Cu1 In1 Ni1 Rh1 (space group F-43m) | r2SCAN | real part of the relative permittivity at 633 nm -3.7 | imaginary relative permittivity (2nk) at 633 nm 18
Pt3 Sn4 Sr2 Zn1 (space group P-4m2) | r2SCAN | Sr 4d partial density of states at the Fermi level per eV per Sr atom 0.40 | Pt 5d partial density of states at the Fermi level per eV per Pt atom 0.25 | Zn 3d partial density of states at the Fermi level per eV per Zn atom 0.012 | Sn 5s partial density of states at the Fermi level per eV per Sn atom 0.041 | Sn 5p partial density of states at the Fermi level per eV per Sn atom 0.45
Ag2 Mn1 Pd3 (space group Cmmm) | r2SCAN | average Mn Bader charge 0.91 e | average Pd Bader charge -0.35 e | average Ag Bader charge 0.07 e
Sr2LaPaBi4 (space group P2/m) | r²SCAN+rVV10 shifted to the HSE06 gap | refractive index for 589 nm light polarised parallel to the b-axis 3.47 | index of refraction at 589 nm along a principal axis tilted 31° from a 3.13 | refractive index at 12° from [001] at a wavelength of 589 nm 3.46
As2 Au1 Ba6 P1 (space group P2<sub>1</sub>/c) | r²SCAN+rVV10 | As 4p electron count per atom (filled states) 4.9 | mean energy of the filled arsenic 4p states measured from the valence band edge -1.84 eV | P 3p electron count per atom (filled states) 5.0 | mean energy of the filled phosphorus 3p states measured from the valence band edge -2.02 eV
Al1 Au1 Ta1 (space group P4/nmm) | r2SCAN | lightness (L*) 80 | a* value -6 | CIE b* 7 | CIELAB chroma C* 9
Hf2 Ni2 Zr3 (space group C2/m) | r2SCAN | density of states at the Fermi level with spin-orbit coupling 0.95 per eV per atom | cohesive energy with SOC 5.66 eV per atom
Au1 Pt3 Sn4 Sr2 (space group P-4m2) | r2SCAN | unscreened intraband plasma energy 4.67 eV | smallest principal Drude plasma energy ħω_p 3.26 eV | energy of the lowest-lying plasmon 11.83 eV | plasmonic quality factor −ε<sub>1</sub>/ε<sub>2</sub> at 633 nm 0.60 | total solar absorptance of an opaque surface 35 % | T<sub>lum</sub> (film thickness 10 nm) 32 %
MnNi4Al (space group C2/m) | r2SCAN | net spin moment 0.00 μB/atom
TlCuCr4Se8 (space group F-43m) | r2SCAN | EFG tensor eigenvalue V<sub>zz</sub> for Tl 0.00 ×10²¹ V/m² | EFG tensor eigenvalue V<sub>zz</sub> for Cu 0.00 ×10²¹ V/m² | EFG tensor eigenvalue V<sub>zz</sub> for Cr -1.18 ×10²¹ V/m² | EFG asymmetry parameter η at the Cr site 0.00 | magnitude of C<sub>Q</sub>(Cr) 4.27 MHz | max. NQR freq. (Cr) 2.13 MHz
Pd1 Ru2 Ti3 (space group P4/mmm) | r2SCAN | reflection dip wavelength λ<sub>dip</sub> 720 nm | reflectance at the dip 49 %
Ir1 Pd1 Pt1 Rh1 (space group R3m) | r2SCAN | EFG tensor eigenvalue V<sub>zz</sub> for Rh 1.64 ×10²¹ V/m² | EFG asymmetry parameter η at the Rh site 0.00 | EFG tensor eigenvalue V<sub>zz</sub> for Pd 1.43 ×10²¹ V/m² | EFG asymmetry parameter η at the Pd site 0.00 | magnitude of C<sub>Q</sub>(Pd) 22.8 MHz | max. NQR freq. (Pd) 6.85 MHz